Computed values

Formula  Symmetry  Case  Method  Remark  Smallest-magnitude principal value of the ¹⁴N hyperfine tensor [MHz]  Principal component of A(¹⁴N) with the second-largest magnitude [MHz]  Largest-magnitude principal value of the ¹⁴N hyperfine tensor [MHz]  Core-polarization contribution to the ¹⁴N isotropic hyperfine coupling constant [MHz]
hexagonal boron nitride  -  defect pair of magnesium incorporated on the boron sublattice and magnesium incorporated on the boron sublattice, at the measured lattice, charge -1, spin 1/2, about C1 symmetry, nucleus: N with 3 B at 1.42 to 1.47 Å, 2.45 Å from the atom with the most spin  HSE06  this charge is never the stable one  7.25  7.43  13.5  -1.63
AlN (aluminium nitride)  -  osmium incorporated on the aluminum sublattice, charge +3, spin 1, about C3v symmetry, nucleus: N with 1 Os at 1.86 Å and 3 Al at 2.00 to 2.03 Å, 1.86 Å from the atom with the most spin, mean of 3 alike  HSE06  -  0.44  -4.43  5.15  -3.43
beta-trisilicon tetranitride  -  technetium incorporated on the silicon sublattice, charge 0, spin 1/2, about Cs symmetry, nucleus: N with 2 Si at 1.70 to 1.72 Å and 1 Tc at 1.87 Å, 1.87 Å from the atom with the most spin  HSE06  -  -1.97  -2.68  -3.75  0.45
GaN (gallium(III) nitride)  -  defect pair of lithium incorporated on the gallium sublattice and arsenic incorporated on the nitrogen sublattice, charge +1, spin 1/2, about C1 symmetry, nucleus: N with 3 Ga at 1.89 to 1.91 Å and 1 Li at 1.93 Å, 2.84 Å from the atom with the most spin  HSE06  a lower, rearranged state exists  10.9  11.0  25.5  -4.69
α-quartz GeO2  P3121  N on O's site next to interstitial H, charge +1, spin 1/2, about C1 symmetry, nucleus: N with 1 H at 1.04 Å and 2 Ge at 1.91 to 1.92 Å, part of the defect and with the most spin  HSE06  -  -2.96  -3.86  128  -44.1
ZrSiO4  I41/amd  N on O's site next to P on Si's site, charge -1, spin 1/2, about C1 symmetry, nucleus: N with 1 P at 1.56 Å and 2 Zr at 2.11 to 2.21 Å, part of the defect, 4.37 Å from the atom with the most spin  HSE06  this charge is never the stable one  0.49  0.53  0.73  0.02
Si2N2O  Cmc21  N on O's site next to O on N's site, charge -1, spin 1/2, about C1 symmetry, nucleus: N with 3 Si at 1.72 to 1.75 Å, 1.75 Å from the atom with the most spin, the lower in isotropic coupling's size of 2 such  HSE06  this charge is never the stable one  21.7  21.8  30.1  -2.20
cubic yttrium(III) oxide  -  defect pair of the yttrium vacancy and nitrogen incorporated on the oxygen sublattice, charge +1, spin 1/2, on the Y site with 6 O at a mean 2.28 Å, about C1 symmetry, nucleus: N with 2 O at 1.36 Å and 2 Y at 2.87 to 2.94 Å, part of the defect and with the most spin  HSE06  -  3.16  4.93  122  -38.3